| crystal | functional | remark | reaction energy (each species adsorbed separately) [eV] |
|---|---|---|---|
| O loss from MoO(N(CH3)2)* on the Mo(111) facet giving Mo(N(CH3)2)* + O* | r²SCAN+rVV10//rev-vdW-DF2 | this method puts whole depositions too far uphill | 0.31 |